Computed values

compound & case & method & remark & result \\
\hline
splitting of the Si–Si linkage of SiH$_3$-SiH$_3$ (a cluster representing silicon) by NH$_3$ dissolved in water & direct mechanism with no adduct intermediate, 3 additional explicit waters, etchant concentration 1 mol/L & DLPNO-CCSD(T)/CBS//B3LYP-D4 plus ωB97M-V/SMD solvation & this method missed its lab check & ΔG(INT1) relative to the separated reactants, bond broken with a new group on the center, 25 °C 140.1 kJ/mol; Gibbs free energy of the second intermediate (bond cleaved, new group on the central atom) relative to the separated reactants at 25 °C 122.2 kJ/mol; free energy of the third transition state (2 hydrogen transfers) relative to the isolated reactants at 25 °C 127.4 kJ/mol \\
the aqueous cleavage of the Si-Si bond of SiF3-SiH(SiH3)2 (a cluster model of silicon) by F⁻ & 3 further explicit waters, etchant at 1 mol/L, associative path & ωB97M-V/SMD//B3LYP-D4 & this method missed its lab check & free-energy difference at 25 °C (first intermediate, an adduct, minus separated reactants) -29.1 kJ/mol; ΔG(separated reactants → transition state 2) for forming the Si–O bond at 25 °C -10.2 kJ/mol; relative free energy at 25 °C of the adduct formed as the second intermediate, with the sum of the isolated reactants set to zero -15.3 kJ/mol; relative free energy of TS3 with respect to the isolated reactants (Si-Si bond scission, at 25 °C) 24.7 kJ/mol; free-energy change for forming the third intermediate (cleaved bond, new group at the reaction centre) from the separated reactants at 25 °C 6.4 kJ/mol; G(product complex) − G(separated reactants) at 25 °C -126.7 kJ/mol \\
cleavage of the Si–H bond in Si(SiH$_3$)$_2$(OH)-H (Si cluster model) by aqueous OH⁻ & plus 3 explicit H2O, etchant conc. 1 M, proceeding associatively & r²SCAN-D4/SMD//B3LYP-D4 & this method missed its lab check & free-energy difference at 25 °C (first intermediate, an adduct, minus separated reactants) 16.6 kJ/mol; Gibbs free energy of the second intermediate (bond cleaved, new group on the central atom) relative to the separated reactants at 25 °C 16.7 kJ/mol \\
the aqueous cleavage of the Si-C bond of SiF3-CF3 (a cluster model of a low-k film, as made or after a plasma) by F⁻ & 3 further explicit waters, etchant at 1 mol/L, associative path & PBE0-D3(BJ)/SMD//B3LYP-D4 & this method missed its lab check & free-energy difference at 25 °C (first intermediate, an adduct, minus separated reactants) -76.1 kJ/mol; ΔG(separated reactants → transition state 2) for forming the Si–O bond at 25 °C -60.9 kJ/mol; relative free energy at 25 °C of the adduct formed as the second intermediate, with the sum of the isolated reactants set to zero -85.2 kJ/mol; ΔG$_{TS3}$ (relative to separated reactants, Si-C breaking, H transfer, T = 25 °C) 29.0 kJ/mol; G(product complex) − G(separated reactants) at 25 °C -169.8 kJ/mol \\